Calculated properties

the reaction CH3C(C)C(CC)CHCHCC* → CH3C(C)C(C)CHCHCC* + C* on Ru(0001) by RPBE//rev-vdW-DF2 (remark: not checked against measurements) → ΔE_rxn (species adsorbed separately) -0.79 eV
bare (110) face of tungsten, reaction Mo(MeCp)(CO)2(NO) → O* + C8H7MoNO2* (Mo(MeCp)(CO)2(NO) = dicarbonyl(methylcyclopentadienyl)(nitrosyl)molybdenum), 1.13 nm² supercell by RPBE//r2SCAN+rVV10 (remark: not checked against measurements) → ΔE_rxn (separated reactants → adsorbed products) -7.35 eV
the reaction C2H4* → CH2CH* + H* on Si-terminated hexagonal MoSi2(10-11) by optB88-vdW//rev-vdW-DF2 (remark: not checked against measurements) → ΔE_rxn (species adsorbed separately) 0.13 eV
bare (110) face of molybdenum, reaction MoCl5 → MoCl4* + Cl* at a full inhibitor layer of benzenethiol (bound by PhSH → C6H5* + S* + ½ H2; 2.0 per nm²), less one molecule per cell,, 1.54 nm² supercell by r2SCAN+rVV10 (remark: not checked against measurements; other bonds change too) → ΔE_rxn (separated reactants → adsorbed products) -7.18 eV
Co(0001), with a full layer of H in fcc hollows, reaction H2 → H* + H*, 0.84 nm² cell by rev-vdW-DF2//r2SCAN+rVV10 (remark: not checked against measurements) → ΔE_rxn (separated reactants → adsorbed products) 1.27 eV
the reaction Al(CH3)3Cl* → Al(CH3)2Cl* + CH3* on Al-terminated Al3Ti(110) by optB88-vdW//rev-vdW-DF2 (remark: this method puts whole depositions too far uphill; an adsorbate has partly split) → ΔE_rxn (species adsorbed separately) -0.21 eV
conversion of adsorbed CHCHCHCHCH and adsorbed oxygen into adsorbed CHCHCCHCH and adsorbed OH on Ni(111) by r2SCAN+rVV10//rev-vdW-DF2 (remark: not checked against measurements) → ΔE_rxn (species adsorbed separately) -0.25 eV
reaction Ti(CH2)* → Ti* + CH2* on Al-terminated γ-TiAl(110) by r2SCAN+rVV10//rev-vdW-DF2 (remark: this method puts whole depositions too far uphill; the energy of spin polarization is rev-vdW-DF2's; the slab's lower magnetic state isn't used) → ΔE_rxn (species adsorbed separately) 0.37 eV
dissociation of adsorbed SiClCH2CHCH2 into adsorbed SiCH2CHCH2 and Cl on the Ni/Si-terminated NiSi(111) surface by rev-vdW-DF2 (remark: not checked against measurements; the surface itself rearranges; a pose that displaces a surface atom is lower) → ΔE_rxn (species adsorbed separately) -0.22 eV
OH-terminated α-cristobalite SiO2(101), 4.9 single SiOH/nm², reaction O-Zr(C5H5)(NMe2)2* + O3 → O-Zr(C5H5)(NMe2)(NMeCH2-OOOH)* (oxidant's insertion; following O-H* + ZrCp(NMe2)3 → O-Zr(C5H5)(NMe2)2* + HNMe2; the grafted Zr is bonded to one O of the surface), 1.63 nm² surface cell by RPBE//r2SCAN+rVV10 (remark: not checked against measurements) → overall reaction energy, from the separated reactants to the product -1.27 eV, reaction energy ΔE, separated reactants → product, at the most favorable site found -1.54 eV
CHCHCHCH* → CHCHCH* + CH* on N/Ti-terminated TiN(100) by rev-vdW-DF2 (remark: not checked against measurements) → ΔE_rxn (species adsorbed separately) 1.41 eV
Langmuir–Hinshelwood step H2* + F* → HF* + H* on Si-terminated tetragonal WSi2(112) by optB88-vdW//rev-vdW-DF2 (remark: not checked against measurements) → ΔE_rxn (species adsorbed separately) 1.06 eV
SiH3N(CH3)2* → N(CH3)2* + SiH3* on Si-terminated C54-TiSi2(111) by rev-vdW-DF2 (remark: not checked against measurements) → ΔE_rxn (species adsorbed separately) -0.03 eV
elementary step CpH* → (Cp)* + H* on the Si termination of NbSi2(10-12) by RPBE//rev-vdW-DF2 (remark: not checked against measurements) → ΔE_rxn (species adsorbed separately) -0.03 eV
SiHCH3(ads) → CH3(ads) + SiH(ads) on PtSi(011) with Si termination, axes b < a < c by RPBE//rev-vdW-DF2 (remark: not checked against measurements) → ΔE_rxn (species adsorbed separately) -0.43 eV
bare (111) face of copper, reaction BuPO3H2 → C4H10O3P* + H* (by C-H scission; BuPO3H2 = butylphosphonic acid), 1.48 nm² supercell by optB88-vdW//r2SCAN+rVV10 (remark: not checked against measurements) → annealed-surface reaction energy, separated reactants to adsorbed products -0.30 eV